[PBEsol+DMFT] ScFeCo₂C in P4/mmm, no. 123, Al_Co, 1/12 substitution: largest lasting magnetic moment of any d shell in the paramagnetic regime = 0.487 Bohr magnetons, max. d-shell μ_inst = 1.763 Bohr magnetons
[PBEsol+DMFT] Sr₃Ti₂O₆ in I4/mmm, no. 139: largest lasting magnetic moment of any d shell in the paramagnetic regime = 0.211 Bohr magnetons, max. d-shell μ_inst = 1.318 Bohr magnetons
[PBEsol+DMFT] VCr₈ in I4/mmm, no. 139: largest lasting magnetic moment of any d shell in the paramagnetic regime = 0.115 Bohr magnetons, max. d-shell μ_inst = 1.942 Bohr magnetons, ratio of the quasiparticle effective mass to the band mass = 1.237
[PBEsol+DMFT] B20 RuGe in P213, Sn substituting for Ru, 1 in 16: largest lasting magnetic moment of any d shell in the paramagnetic regime = 0.154 Bohr magnetons, max. d-shell μ_inst = 1.450 Bohr magnetons